DFT results

formula	space group	functional	result	measured
GaTiO₃F	P4/m	r²SCAN	mass density 3.98 g/cm^3; cohesive energy (E_coh) 5.57 eV atom⁻¹	-
ordered Ta₃Se₀.₅S₀.₅	P4mm	r2SCAN+D4	mass density 13.66 g/cm^3; energy relative to the most stable decomposition products 20 meV per atom; density of states at the Fermi level 0.61 per eV per atom	-
K₈HO₃	R3̄m	r2SCAN+rVV10	mass density 1.39 g/cm^3; energy relative to the most stable decomposition products 73 meV per atom; cohesive energy (E_coh) 2.43 eV atom⁻¹; density of states at the Fermi level 0.14 per eV per atom	-
Sc₆RuSb₂	P6̄2m	r²SCAN	mass density 5.09 g/cm^3; energy relative to the most stable decomposition products 12 meV per atom; cohesive energy (E_coh) 4.71 eV atom⁻¹; density of states at the Fermi level 0.79 per eV per atom	-
GaRhO₃	R3̄	r²SCAN	mass density 7.19 g/cm^3; energy relative to the most stable decomposition products 70 meV per atom; cohesive energy (E_coh) 4.79 eV atom⁻¹	-
ScRu₃Be₂Al₆	P6/mmm	GGA-PBEsol	mass density 5.29 g/cm^3; energy relative to the most stable decomposition products 117 meV per atom; density of states at the Fermi level 0.26 per eV per atom	-
Hf₂TiO₆	P1̄	r²SCAN	mass density 7.02 g/cm^3; energy relative to the most stable decomposition products 37 meV per atom; cohesive energy (E_coh) 7.43 eV atom⁻¹	-
Sc2HfO4S	R-3m	r²SCAN	mass density 6.04 g/cm^3; cohesive energy (E_coh) 7.06 eV atom⁻¹	-
copper(I) vanadate	C2/c	r²SCAN	mass density 5.55 g/cm^3; energy relative to the most stable decomposition products 29 meV per atom; cohesive energy (E_coh) 4.83 eV atom⁻¹	-
AlPO4	P-1	r²SCAN	mass density 1.93 g/cm^3; cohesive energy (E_coh) 5.90 eV atom⁻¹	AlPO4 (phase not stated): density = 2.56 g/cm³ (specific gravity)
hexagonal perovskite barium nickelate	-	r2SCAN+U	mass density 6.13 g/cm^3	-
GaAl5Sb4As2	P-4m2	r2SCAN+rVV10	mass density 4.35 g/cm^3; energy relative to the most stable decomposition products 28 meV per atom; cohesive energy (E_coh) 3.58 eV atom⁻¹	-
LaEuNi₄	F4̄3m	r²SCAN	mass density 9.16 g/cm^3; cohesive energy (E_coh) 4.33 eV atom⁻¹; density of states at the Fermi level 0.862 per eV per atom	-
ordered Mg₀.₅Cd₀.₅Te	P4̄m2	r²SCAN	mass density 4.72 g/cm^3; energy relative to the most stable decomposition products 3 meV per atom; cohesive energy (E_coh) 2.64 eV atom⁻¹	-
Hf₄AsN₄Te	P6̄m2	r²SCAN	mass density 10.26 g/cm^3; cohesive energy (E_coh) 6.57 eV atom⁻¹; density of states at the Fermi level 0.14 per eV per atom	-
Ti₂₂N₂₉	C2/m	r²SCAN	mass density 4.49 g/cm^3; energy relative to the most stable decomposition products 69 meV per atom; cohesive energy (E_coh) 6.39 eV atom⁻¹; density of states at the Fermi level 0.10 per eV per atom	-
MgIn₄Te₄	R3̄m	GGA-PBEsol	mass density 6.21 g/cm^3; energy relative to the most stable decomposition products 29 meV per atom; density of states at the Fermi level 0.28 per eV per atom	-
Sr₂Bi₂O₇	Imma	r2SCAN+rVV10	mass density 7.10 g/cm^3; cohesive energy (E_coh) 4.57 eV atom⁻¹	-
NiB₃₆N₃₆	C2/m	vdW-DF-cx	mass density 2.40 g/cm^3; energy relative to the most stable decomposition products 75 meV per atom	-
Ta30N49	Cm	r²SCAN	mass density 9.95 g/cm^3; energy relative to the most stable decomposition products 25 meV per atom; cohesive energy (E_coh) 7.24 eV atom⁻¹; density of states at the Fermi level 0.10 per eV per atom	-
Co₂NiPt₃	P3̄m1	r²SCAN	mass density 15.78 g/cm^3; energy relative to the most stable decomposition products 52 meV per atom; cohesive energy (E_coh) 5.28 eV atom⁻¹; density of states at the Fermi level 0.86 per eV per atom	-
RbSrRu4As4	P4/mmm	r²SCAN	mass density 6.80 g/cm^3; cohesive energy (E_coh) 4.55 eV atom⁻¹; density of states at the Fermi level 0.375 per eV per atom	-
CuBe	P2₁3	r²SCAN	mass density 6.16 g/cm^3; energy relative to the most stable decomposition products 82 meV per atom; cohesive energy (E_coh) 3.88 eV atom⁻¹; density of states at the Fermi level 0.30 per eV per atom	-
zirconium dichloride	P1̄	r2SCAN+rVV10	mass density 3.80 g/cm^3; energy relative to the most stable decomposition products 77 meV per atom; cohesive energy (E_coh) 4.83 eV atom⁻¹	-
Pd₈CuAg₅Hg₂	I4/mmm	r²SCAN	mass density 11.98 g/cm^3; energy relative to the most stable decomposition products 13 meV per atom; cohesive energy (E_coh) 3.37 eV atom⁻¹; density of states at the Fermi level 0.21 per eV per atom	-
CuV3O9	C2/c	r²SCAN	mass density 3.15 g/cm^3; energy relative to the most stable decomposition products 76 meV per atom; cohesive energy (E_coh) 5.41 eV atom⁻¹	-
CuAlSi₂P₄	I4̄2m	r²SCAN	mass density 3.05 g/cm^3; energy relative to the most stable decomposition products 34 meV per atom; cohesive energy (E_coh) 4.17 eV atom⁻¹	-
Nd2MgZnSb2O2	P-4m2	HSE	mass density 6.34 g/cm^3; energy relative to the most stable decomposition products 94 meV per atom	-
LiFe₃Rh₄	Im3̄m	r²SCAN	mass density 9.29 g/cm^3; energy relative to the most stable decomposition products 23 meV per atom; cohesive energy (E_coh) 4.91 eV atom⁻¹; density of states at the Fermi level 0.26 per eV per atom	-
Cd2CoMnSi2O10	P-1	r²SCAN	mass density 5.41 g/cm^3; energy relative to the most stable decomposition products 68 meV per atom; cohesive energy (E_coh) 5.00 eV atom⁻¹	-
CuHfF₇	P2₁	r2SCAN+rVV10	mass density 5.93 g/cm^3; energy relative to the most stable decomposition products 50 meV per atom; cohesive energy (E_coh) 4.89 eV atom⁻¹	-
Ag₃Sb	Pmmn	r²SCAN	mass density 9.50 g/cm^3; energy relative to the most stable decomposition products 44 meV per atom; cohesive energy (E_coh) 2.74 eV atom⁻¹; density of states at the Fermi level 0.20 per eV per atom	Ag3Sb (dyscrasite): density = 9.74 g/cm³ (natural mineral)